DFT results

DFT-r2SCAN gives an a-Al0.6Mg0.4O1.3 gate dielectric on GaN (remark: a learned potential made the glass) an insulator density of 2.862 g/cm³ and an insulator's optical permittivity of 2.675.
DFT-r2SCAN gives an a-Zr0.9Er0.1O1.95 gate dielectric on 4H-SiC (remark: a learned potential made the glass) an insulator density of 5.655 g/cm³ and an insulator's optical permittivity of 4.422.
DFT-r2SCAN gives an a-Dy2Sr2O5 gate dielectric on GaN (remark: a learned potential made the glass) an insulator density of 5.963 g/cm³ and an insulator's optical permittivity of 3.427.
DFT-r2SCAN predicts that an a-AlPO4 gate dielectric on monolayer MoS2 (remark: a learned potential made the glass; this method failed its lab check) has an insulator density of 2.137 g/cm³ and an insulator's optical permittivity of 2.068.
DFT-r2SCAN gives an a-GaO1.29N0.14 gate dielectric on GaAs (remark: a learned potential made the glass; this method failed its lab check) an insulator density of 5.039 g/cm³ and an insulator's optical permittivity of 3.616.
DFT-r2SCAN gives an a-Y0.8Al0.2O1.5 gate dielectric on 4H-SiC (remark: a learned potential made the glass) an insulator density of 4.629 g/cm³ and an insulator's optical permittivity of 3.567.
DFT-r2SCAN gives an a-Zn0.9Ta0.1O0.7N0.3 gate dielectric on GaN (remark: a learned potential made the glass) an insulator density of 5.722 g/cm³ and an insulator's optical permittivity of 4.759.
DFT-r2SCAN gives an a-Y0.6Nb0.4O1.16N0.5 gate dielectric on GaN (remark: a learned potential made the glass) an insulator density of 4.975 g/cm³ and an insulator's optical permittivity of 4.936.
DFT-r2SCAN gives an a-Tb0.8Si0.2O1.6 gate dielectric on SiGe (remark: a learned potential made the glass; this method failed its lab check) an insulator density of 6.935 g/cm³ and an insulator's optical permittivity of 3.522.
DFT-r2SCAN predicts that an a-Ta0.9Zn0.1O2.35 gate dielectric on 4H-SiC (remark: a learned potential made the glass) has an insulator density of 6.752 g/cm³ and an insulator's optical permittivity of 3.894.
DFT-r2SCAN gives amorphous Be0.8Al0.2O1.1 on GaN (remark: a learned potential made the glass) an insulator density of 2.464 g/cm³ and an insulator's optical permittivity of 2.612.
DFT-r2SCAN gives an a-Sn0.8La0.2O1.9 gate dielectric on 4H-SiC (remark: a learned potential made the glass) an insulator density of 6.103 g/cm³ and an insulator's optical permittivity of 3.932.